| compound | theory | remark | energy change on dissociative chemisorption from the free gas [eV] |
|---|---|---|---|
| one H2 molecule on free-standing graphene with a divacancy whose 4 rim atoms each carry one H | HSE06-D3(BJ) on r²SCAN+rVV10 geometries | r2SCAN+rVV10 missed its lab check on the few such cases measured; one such state, which may not be the lowest | 0.046 |